Crystal  Case  Functional  Remark  Result
Mo4 on F-terminated α-Al₂O₃(0001) (bridging F density 15.3 nm⁻²)  lowest form found, unreacted with the surface  HSE06+D3(BJ)//r2SCAN+rVV10  the same calculation in r2SCAN+rVV10 missed its lab check; the flat form isn't level  cluster binding energy per atom vs. separated adatoms on the surface (positive = bound) 1.61 eV; per-atom atomization energy of the supported cluster, to free atoms and the bare surface 1.92 eV; fragmentation energy into adsorbed clusters of 2 and 2 atoms 1.85 eV
Mo_2/H:Si(100)-(2×1), each dimer atom singly H-capped  lowest form found, including any reaction with the surface  rev-vdW-DF2  the same calculation in r2SCAN+rVV10 missed its lab check; an atom lies within the surface; it reacts with the surface, and a lower structure may well be missing  cluster binding energy per atom vs. separated adatoms on the surface (positive = bound) 0.67 eV
Au_4 cluster on the clean Ta-terminated θ-TaN(0001) surface  lowest form found, unreacted with the surface  PBEsol  the same calculation in r2SCAN+rVV10 missed its lab check  cluster binding energy per atom vs. separated adatoms on the surface (positive = bound) -0.01 eV; single-atom removal energy, referenced to an isolated adatom on the surface -0.02 eV; formation energy per atom relative to the bulk metal -0.87 eV; per-atom atomization energy of the supported cluster, to free atoms and the bare surface 4.60 eV; fragmentation energy into adsorbed clusters of 2 and 2 atoms 0.03 eV
TiN(100)-supported Cu_2 cluster (bare support)  lowest form found, unreacted with the surface  RPBE  the same calculation in r2SCAN+rVV10 missed its lab check  cluster binding energy per atom vs. separated adatoms on the surface (positive = bound) 0.37 eV; single-atom removal energy, referenced to an isolated adatom on the surface 0.74 eV; formation energy per atom relative to the bulk metal 1.37 eV; per-atom atomization energy of the supported cluster, to free atoms and the bare surface 1.67 eV
W_4 cluster on monolayer MoTe₂  lowest form found, unreacted with the surface  rev-vdW-DF2  the same calculation in r2SCAN+rVV10 missed its lab check; an atom lies within the surface; includes the cost of raising sunken adatoms to the surface; rests on an intact structure that is metastable against reacting with the surface  cluster binding energy per atom vs. separated adatoms on the surface (positive = bound) -0.30 eV; single-atom removal energy, referenced to an isolated adatom on the surface 1.45 eV
Au5 cluster on Ta(110)  lowest form found, unreacted with the surface  RPBE  the same calculation in r2SCAN+rVV10 missed its lab check  cluster binding energy per atom vs. separated adatoms on the surface (positive = bound) -0.09 eV; single-atom removal energy, referenced to an isolated adatom on the surface -0.12 eV; formation energy per atom relative to the bulk metal -1.13 eV; per-atom atomization energy of the supported cluster, to free atoms and the bare surface 3.58 eV; fragmentation energy into adsorbed clusters of 3 and 2 atoms -0.08 eV
a 2-atom W cluster on W(110)  lowest form found, unreacted with the surface  r2SCAN+rVV10  this method missed its lab check  cluster binding energy per atom vs. separated adatoms on the surface (positive = bound) 0.11 eV; single-atom removal energy, referenced to an isolated adatom on the surface 0.23 eV; formation energy per atom relative to the bulk metal 1.34 eV; per-atom atomization energy of the supported cluster, to free atoms and the bare surface 7.01 eV
Mg_2 cluster on monolayer WSe₂  lowest form found, unreacted with the surface  rev-vdW-DF2  the same calculation in r2SCAN+rVV10 missed its lab check  cluster binding energy per atom vs. separated adatoms on the surface (positive = bound) 0.11 eV; single-atom removal energy, referenced to an isolated adatom on the surface 0.22 eV; formation energy per atom relative to the bulk metal 1.00 eV; per-atom atomization energy of the supported cluster, to free atoms and the bare surface 0.37 eV